{"formula": "Heusler Co2FeGe", "sg": "Fm-3m", "case": "palladium dopant on an iron site, 1 out of 8", "xc": "DFT-r2SCAN", "remark": "doubtful", "spin polarization P close to the Fermi level [%]": -1.15}
{"formula": "MnSrF6", "sg": "R-3m", "xc": "DFT-r2SCAN", "lattice constant a [Å]": 7.113, "c [Å]": 6.769, "experiment": "a = 7.02, c = 6.78 Å (BaGeF6 type, powder, X-ray diffraction)"}
{"formula": "AlMo2TiC2 MAX phase", "case": "vanadium dopant on a molybdenum site, 25% V substitution", "xc": "DFT-HSE06", "DOS near EF (about ±0.4 eV) [states/eV per atom]": 0.334}
{"formula": "CrAs2", "sg": "Cmc21", "case": "(110) surface, 8.8 Å film", "xc": "BLYP", "work function Φ [eV]": 3.92}
{"formula": "Mn6BGe2", "sg": "P-62m", "xc": "DFT-r2SCAN", "ΔEf [eV atom⁻¹]": -0.23}
{"formula": "(001)-oriented B-tantalum(V) oxide surface", "sg": "C2/c", "case": "8.0-Å-thick slab", "xc": "DFT-HSE06", "computed band gap [eV]": 4.52, "experiment": "bulk Ta2O5 (phase not stated): band gap 4.0 eV (approximate)"}
{"formula": "CoAuO2", "sg": "R-3m", "case": "neutral cobalt vacancy, 28-atom cell, chemical potentials of the pure elements", "xc": "DFT-PBEsol", "formation enthalpy [eV]": 2.79}
{"formula": "Ga2Mo2C", "sg": "P63/mmc", "xc": "rev-vdW-DF2", "DOS near EF (about ±0.4 eV) [states/eV per atom]": 0.437}
{"formula": "Sn3GeSi8", "sg": "P3m1", "case": "neutral silicon vacancy (site 3 of 8), calculated in a cell of 48 atoms", "xc": "DFT-r2SCAN", "computed energy gap between occupied and unoccupied states [eV]": 0.000}
{"formula": "(0001)-oriented Fr3As surface", "sg": "P63/mmc", "case": "22.7-Å-thick slab", "xc": "r2SCAN+D3(BJ)+SOC", "remark": "doubtful: it includes the strain energy of another functional's geometry", "surface energy σ [J/m²]": 0.21}
{"formula": "CoGa2", "sg": "Fddd", "xc": "DFT-PBEsol", "DOS near EF (about ±0.4 eV) [states/eV per atom]": 0.719, "Hill-averaged shear modulus GH [GPa]": 49.32, "aggregate Young's modulus Y (VRH) [GPa]": 130.7, "Poisson's ratio (Hill)": 0.325, "polycrystalline longitudinal elastic wave velocity vl [km/s]": 4.874, "shear sound speed (polycrystalline) [km/s]": 2.483}
{"formula": "Sr2PdZn", "sg": "R3m", "xc": "DFT-r2SCAN", "ΔEf [eV atom⁻¹]": -0.48}
{"formula": "magnesium sulphate (MgSO4)", "sg": "I41/amd", "case": "(110) surface, 7.0-Å-thick slab", "xc": "HISS", "computed band gap [eV]": 8.05}
{"formula": "VHf2S6", "sg": "R-3", "xc": "r2SCAN+rVV10", "remark": "doubtful: it includes the strain energy of another functional's geometry", "ΔEf [eV atom⁻¹]": -1.57}
{"formula": "Ge2SnSi3C6", "sg": "P1", "xc": "DFT-HSE06", "CBM effective mass [mₑ]": 0.33}
{"formula": "(10-10)-oriented In3Sb2 surface", "sg": "P-3m1", "case": "4.2-Å-thick slab", "xc": "r2SCAN+SOC", "remark": "doubtful", "DOS near EF (about ±0.2 eV) [states/eV per atom]": 0.635}
{"formula": "τ-MnAl", "sg": "P4/mmm", "xc": "DFT-HSE06", "DOS near EF (about ±0.4 eV) [states/eV per atom]": 0.394, "spin polarization P close to the Fermi level [%]": -40.20, "maximum local spin moment [μB]": 3.924, "experiment": "MnAl (τ, P4/mmm): ordered moment 1.94 μB (for Mn)"}
{"formula": "ScSCl", "sg": "Pmmn", "case": "sheet, 2-layer", "xc": "TASK", "CBM effective mass [mₑ]": 0.87}
{"formula": "Ga8AgMg2", "sg": "P4/mmm", "case": "neutral gallium-on-magnesium antisite defect, 33-atom cell, chemical potentials of the pure elements", "xc": "SevenNet-l3i5 (machine-learned potential)", "formation enthalpy [eV]": 0.42}
{"formula": "Mo6W5Ta", "sg": "Immm", "case": "neutral tungsten vacancy (site 1 of 3), calculated in a cell of 24 atoms", "xc": "DFT-r2SCAN", "mean radial shift ⟨Δr⟩ of the defect's first neighbours (negative if inward) [Å]": -0.013, "maximum host-atom displacement Δr_max [Å]": 0.020}
{"formula": "Ga2Pt4Ca3", "sg": "C2/m", "xc": "SevenNet-l3i5 (machine-learned potential)", "ΔEf [eV atom⁻¹]": -0.91}
{"formula": "LaSbO2Te", "sg": "I4mm", "xc": "TM", "mean atomic volume [Å³ per atom]": 19.6}
{"formula": "Cu2BiInSe4", "sg": "I-42m", "xc": "mBEEF", "computed widest band gap in the vicinity of the Fermi level [eV]": 0.897, "computed energy gap between occupied and unoccupied states [eV]": 0.897}
{"formula": "(110)-oriented Cs3BAs2 surface", "sg": "C2/c", "case": "6.7-Å-thick slab", "xc": "DFT (LDA)", "ionization potential (IP) [eV]": 2.41}